crystal & symmetry & system & method & remark & result \\
\hline
tetragonal ThRhPd$_2$ & #123 & - & r2SCAN+rVV10 & - & E$_f$ -0.91 eV/atom \\
tetragonal AcHO & #129 & (103) slab & r2SCAN meta-GGA & - & γ$_{surf}$ 0.65 J/m² \\
hexagonal AuBe$_2$ & #194 & (11$\bar{2}$2) slab & r2SCAN meta-GGA & - & γ$_{surf}$ 1.57 J/m² \\
cubic MgZn$_7$Se$_8$ & #216 & - & r2SCAN meta-GGA & - & electron DOS mass 0.14 m_e; density of states effective mass of holes m$_{dh}$ 2.15 m_e; minimum energy separation to the next conduction band for states near the CBM 1.06 eV; lightest principal electron mass 0.14 m_e; maximum directional electron effective mass 0.14 m_e; energy separation between the CBM and the opposite-spin conduction band edge 0.00 eV \\
bixbyite-type dititanium trioxide & - & - & r2SCAN+U with independent particles and r2SCAN+U's gap, where absorption reaches 1 per μm & - & E(α = 1 μm⁻¹) 0.77 eV \\
Zn4GaSbTe4 & R3m & - & G0W0 with spin-orbit coupling & - & calculated band gap 1.61 eV \\
MoOs3B4 & P-6m2 & - & r2SCAN meta-GGA & - & crystallographic density D$_x$ 14.18 g/cc; decomposition energy (negative if stable) 124 meV atom⁻¹; cohesive energy E$_c$ 7.05 eV/atom; density of states at the Fermi energy 0.38 per eV per atom \\
MoP & P-6m2 & - & r2SCAN meta-GGA & - & rms Fermi velocity 6.73 10⁵ m/s; a-axis plasma energy ħω_p 5.21 eV; plasma frequency along the b axis 5.21 eV; c-axis plasma frequency 6.06 eV \\
tetragonal CsTaAs$_2$ & #122 & - & r2SCAN meta-GGA & - & magnetic moment 0.00 μB/atom \\
cubic K$_6$SrI$_8$ & #225 & - & DD-RSH-CAM with spin-orbit coupling & - & calculated band gap 6.49 eV \\
tetragonal Ti$_2$InN & #129 & - & r2SCAN meta-GGA & - & magnetic moment 0.00 μB/atom \\
monoclinic Ag$_2$HgSiTe$_2$Se$_2$ & #5 & (20$\bar{1}$) slab & r2SCAN+rVV10 & perhaps lowered by a distortion & γ$_{surf}$ 0.39 J/m² \\
monoclinic In$_2$AsP & #10 & - & r2SCAN+rVV10 & - & cell volume per atom 27.1 Å3/atom \\
triclinic PbBi$_6$O$_{12}$ & #2 & temperature: 300 & r2SCAN meta-GGA & - & max. principal κ$_L$ (300 K, BTE, r2SCAN) 1.37 W/mK; Tr(κ$_L$)/3 of the isotopically pure material at 300 K (BTE, r2SCAN functional) 1.17 W/mK; four-phonon contribution to the total scattering rate of heat-carrying phonons at 300 K (BTE, r2SCAN) 13.2 %; phonon mean free path at 50% cumulative lattice thermal conductivity at 300 K (BTE, r2SCAN) 12.1 nm; a-axis lattice thermal conductivity at 300 K (r2SCAN, phonon BTE) 1.19 W/mK; lattice thermal cond. κ$_{latt}$ ∥ b (T = 300 K, r2SCAN, Boltzmann eq.) 1.25 W/mK \\
trigonal MoTc & #164 & (11$\bar{2}$1) slab & r2SCAN+rVV10 & - & γ$_{surf}$ 3.39 J/m² \\
monoclinic Zn$_2$Si$_2$AsP$_3$ & #5 & - & HISS & - & calculated bandgap energy E$_g$ from HISS 2.19 eV; calculated HISS minimum direct gap minus fundamental gap 0.00 eV \\
triclinic Li$_3$SrN$_3$ & #1 & (021) slab & r2SCAN meta-GGA & may be polar & γ$_{surf}$ 0.72 J/m² \\
monoclinic V$_3$B$_8$ & #12 & - & DFT (PBEsol) & - & cell volume per atom 7.7 Å3/atom \\
tetragonal TlSn$_2$Br$_5$ & #140 & - & r2SCAN+rVV10 & - & magnetic moment 0.00 μB/atom \\
hexagonal LuPtSn & #189 & - & r2SCAN meta-GGA & - & crystallographic density D$_x$ 13.01 g/cc; decomposition energy (negative if stable) -137 meV atom⁻¹; cohesive energy E$_c$ 5.55 eV/atom; density of states at the Fermi energy 0.29 per eV per atom \\
PbAl2O4 & P21 & temperature: 300 & Boltzmann equation in PET-MAD, on a structure that the potential relaxed and DFT didn't & - & wave-like tunneling fraction of κ$_L$ at 300 K from the Boltzmann transport equation with a machine learning potential 33.94 %; proportion of heat-carrying phonon scattering due to 4-phonon interactions at 300 K (Peierls-Boltzmann equation, machine-learning force field) 12.5 %; phonon mean free path at 50% cumulative lattice thermal conductivity at 300 K (BTE, machine-learning potential) 3.1 nm; a-axis lattice thermal conductivity at 300 K (BTE, machine-learned potential) 1.81 W/mK; MLIP-BTE κ$_l$ ∥ b at 300 K 1.61 W/mK; κ$_L$ along c at 300 K (MLIP-BTE) 1.83 W/mK \\
hexagonal Ni$_3$InSn$_2$ & #191 & - & r2SCAN meta-GGA & - & cell volume per atom 17.0 Å3/atom \\
orthorhombic Co$_2$(TeO$_3$)F$_2$ & #62 & - & r2SCAN+U & - & site magnetic moment (max.) 2.62 Bohr magnetons; μ$_{0M}$ 0.00 T; lowest energy among non-FM spin configurations, referenced to FM -9 meV per magnetic atom \\
orthorhombic MnRh$_2$O$_4$ & #62 & (201) slab & r2SCAN+U & may be polar & γ$_{surf}$ 1.62 J/m² \\